{"compound": "Ta2Ba3O8", "space_group": "R-3m", "system": "W incorporated on the Ta sublattice (W_Ta), sublattice concentration 1/4", "method": "LDA", "remark": "doubtful: it includes the strain energy of another functional's geometry", "substitutional energy [eV]": 3.71}
{"compound": "FeAl", "space_group": "Pm-3m", "system": "Nb substituting for Fe, 1 in 16", "method": "SevenNet-0 (machine-learned potential)", "substitutional energy [eV]": 0.67}
{"compound": "GaHg2CuS4", "space_group": "I-4", "system": "In incorporated on the Hg sublattice (In_Hg) (site 1 of 2), sublattice concentration 1/8", "method": "PET-MAD-S 1.6 (machine-learned potential)", "substitutional energy [eV]": -0.79}
{"compound": "In8P4As3Sb", "space_group": "Cm", "system": "Cd substituting for In (site 7 of 8), 1 in 16", "method": "r²SCAN+SOC", "remark": "doubtful: it includes the strain energy of another functional's geometry", "substitutional energy [eV]": 0.68}
{"compound": "Al4Cu2Ti", "space_group": "R3m", "system": "Zr incorporated on the Ti sublattice (Zr_Ti), sublattice concentration 1/4", "method": "HSE06", "substitutional energy [eV]": 0.40}
{"compound": "ZnYCsSe3", "space_group": "Cmcm", "system": "Sb incorporated on the Se sublattice (Sb_Se) (4-fold site), sublattice concentration 1/18", "method": "HSE06", "remark": "doubtful: it includes the strain energy of another functional's geometry", "substitutional energy [eV]": 3.36}
{"compound": "Mo2SeTe3", "space_group": "P1", "system": "Cl incorporated on the Se sublattice (Cl_Se) (site 1 of 2), sublattice concentration 1/4", "method": "rVV10", "remark": "doubtful", "substitutional energy [eV]": 0.39}
{"compound": "AlGa4Ir", "space_group": "I4/mcm", "system": "Sn incorporated on the Ga sublattice (Sn_Ga), sublattice concentration 1/16", "method": "SOGGA", "substitutional energy [eV]": -0.01}
{"compound": "Sc4C2Bi", "space_group": "R-3m", "system": "Ge incorporated on the Bi sublattice (Ge_Bi), sublattice concentration 1/4", "method": "optB88-vdW", "remark": "doubtful: it includes the strain energy of another functional's geometry", "substitutional energy [eV]": -0.25}
{"compound": "PdSnSe3", "space_group": "C2/m", "system": "Ga substituting for Pd, 1 in 6", "method": "rVV10", "remark": "doubtful", "substitutional energy [eV]": 0.04}
{"compound": "Heusler TiCo2Al", "space_group": "Fm-3m", "system": "Pt substituting for Ti, 1 in 8", "method": "r2SCAN", "substitutional energy [eV]": 1.39}
{"compound": "Ga5Pd", "space_group": "I4/mcm", "system": "Ni incorporated on the Pd sublattice (Ni_Pd), sublattice concentration 1/4", "method": "PET-OMat-S (machine-learned potential)", "substitutional energy [eV]": 0.50}
{"compound": "ZnGaInO4", "space_group": "R3m", "system": "Mg incorporated on the Ga sublattice (Mg_Ga), sublattice concentration 1/4", "method": "PBEsol", "substitutional energy [eV]": 0.12}
{"compound": "RbCsTe", "space_group": "P4/nmm", "system": "Se incorporated on the Te sublattice (Se_Te), sublattice concentration 1/8", "method": "TM", "remark": "doubtful: it includes the strain energy of another functional's geometry", "substitutional energy [eV]": -0.15}
{"compound": "Ag3Zr3S8", "space_group": "R-3m", "system": "Li incorporated on the Ag sublattice (Li_Ag) (6-fold site), sublattice concentration 1/6", "method": "PET-OMat-S (machine-learned potential)", "substitutional energy [eV]": -2.07}
{"compound": "PtNb7", "space_group": "R-3m", "system": "Au incorporated on the Pt sublattice (Au_Pt), sublattice concentration 1/4", "method": "HSE06", "substitutional energy [eV]": 1.57}
{"compound": "VTaGe", "space_group": "P-62m", "system": "Sn incorporated on the vanadium sublattice (Sn_V), sublattice concentration 1/9", "method": "HSE06", "remark": "doubtful: it includes the strain energy of another functional's geometry", "substitutional energy [eV]": 4.03}
{"compound": "PdYGe2", "space_group": "C2/m", "system": "Pt incorporated on the Pd sublattice (Pt_Pd), sublattice concentration 1/8", "method": "r²SCAN+rVV10", "remark": "doubtful: it includes the strain energy of another functional's geometry", "substitutional energy [eV]": -0.54}
{"compound": "Al2ZnLaSi", "space_group": "I4mm", "system": "Hf incorporated on the La sublattice (Hf_La), sublattice concentration 1/9", "method": "PBEsol", "substitutional energy [eV]": 2.40}
{"compound": "W4BaO12", "space_group": "Im-3m", "system": "Ti incorporated on the W sublattice (Ti_W), sublattice concentration 1/8", "method": "PET-OMAD-S (machine-learned potential)", "substitutional energy [eV]": -1.86}
{"compound": "NiNbBaAs2", "space_group": "I-4m2", "system": "Sb incorporated on the As sublattice (Sb_As), sublattice concentration 1/10", "method": "optPBE-vdW", "remark": "doubtful: it includes the strain energy of another functional's geometry", "substitutional energy [eV]": 0.87}
{"compound": "VMo2Se2Te4", "space_group": "P3m1", "system": "As incorporated on the Se sublattice (As_Se) (site 1 of 2), sublattice concentration 1/8", "method": "rVV10", "remark": "doubtful", "substitutional energy [eV]": 0.86}
{"compound": "In4NiPd", "space_group": "Fmmm", "system": "Zn incorporated on the In sublattice (Zn_In), sublattice concentration 1/16", "method": "SevenNet-l3i5 (machine-learned potential)", "substitutional energy [eV]": 0.06}
{"compound": "CaBa2B2S6", "space_group": "C2/m", "system": "Se incorporated on the S sublattice (Se_S) (site 1 of 2), sublattice concentration 1/18", "method": "PBEsol", "substitutional energy [eV]": 0.53}